Calculated properties

We ran r2SCAN meta-GGA on La3WO6(BO3) (P63) and found that its minimum boron–oxygen bond distance d_min is 1.38 Å, its minimum tungsten–oxygen bond distance d_min is 1.89 Å and its minimum lanthanum–oxygen bond distance d_min is 2.40 Å.